Computed values

With PBE0, we obtain for ordered Hf2Pt2Al0.5In0.5Sb (space group I-4) (remark: doubtful: it includes the strain energy of another functional's geometry) a ΔH_mix relative to Hf2Pt2InSb (I-42d) and Hf2Pt2AlSb (I-42d) of -0.209 meV atom⁻¹.